Within PBEsol on r2SCAN geometries, Al_i diffusion in TaN in P-6m2, hexagonal (remark: not checked against measurements) is found to have a migration barrier (within the (001) plane) of 2.71 eV, a upper bound on the migration barrier (in all three dimensions) of 4.27 eV and a solution energy at the highest saddle (against bulk Al) of 12.16 eV.

Cr migration by the interstitial mechanism in monoclinic ZrO2 in P21/c (path: the lowest for long-range travel along one line, charge +3) was studied in PBEsol (remark: not checked against measurements), where its migration barrier equals 2.11 eV.

diffusion of the Ge interstitial or interstitialcy along the Σ19 (331)[1-10] symmetric tilt grain boundary in diamond-cubic Si (charge 0) was studied in DD-PBE0 (remark: not checked against measurements), where its migration barrier (along [1-10]) equals 0.34 eV, its migration barrier (along [11-6]) equals 1.84 eV, its migration barrier in the easiest direction minus the bulk's equals -0.21 eV and its migration barrier in the easiest direction minus the bulk's, plus the segregation energy equals -1.62 eV.

Within RPBE, the Al adatom on an Os2Al3-type Ru2Al3(103) surface terminated by both Al and Ru atoms (ideal bulk truncation, energetically most favorable termination) (remark: the same calculation in r2SCAN missed its lab check on pure metals' adatoms; uses lower magnetic states in which it wasn't relaxed) is found to have a migration barrier (along [010]) of 0.71 eV, an activation energy of diffusion, formation plus migration (along [010], stoichiometric crystal at 300 °C) of 1.06 eV, a migration barrier (across [010]) of 1.72 eV and an activation energy of diffusion, formation plus migration (across [010], stoichiometric crystal at 300 °C) of 2.08 eV.

A native La interstitial (La_i) in Al2La in Fd-3m, cubic was studied in PBEsol (remark: the same calculation in r2SCAN missed its lab check on diffusion in compounds; its lowest form is La on Al's site plus Al interstitial; a lower path may exist), where its migration barrier equals 1.35 eV, its activation energy of diffusion, formation plus migration (stoichiometric crystal at 300 °C) equals 5.60 eV and its migration barrier counted from the lowest metastable state on its path equals 0.13 eV.

diffusion of the Ni vacancy along the Σ5 (310)[001] symmetric tilt grain boundary in CsCl-type NiAl was studied in PBEsol (remark: not checked against measurements), where its migration barrier (along [001]) equals 1.23 eV, its migration barrier (along [1-30]) equals 2.25 eV, its migration barrier in the easiest direction minus the bulk's equals -1.41 eV and its migration barrier in the easiest direction minus the bulk's, plus the segregation energy equals -1.47 eV.

Ag migration by the interstitial mechanism in HfN in Fm-3m was studied in RPBE on r2SCAN geometries (remark: not checked against measurements), where its migration barrier (in all three dimensions) equals 1.91 eV, its solution energy at the highest saddle (against bulk Ag) equals 12.27 eV, its energy of the true interstitial above the lowest form, where it takes a host atom's site equals 1.50 eV and its migration barrier as a true interstitial, never resting on a host atom's site equals 0.42 eV.

Within r2SCAN, diffusion of the Si vacancy in bulk C54 TiSi2 (remark: this method missed its lab check) is found to have a migration barrier of 0.39 eV.